DFT results

We ran PBEsol on Hf2IrSi2 (space group C2/m) (under 6 GPa pressure) and found that its volume is 15.7 Å³/atom.
We ran LDA on In2AlAs3 (space group Cmcm) and found that its density of states within about 0.4 eV of the Fermi level is 0.460 states/eV per atom.